When SrRhF₆ (space group P1̄) is calculated with HSE06, the calculated band gap E_g is 2.28 eV.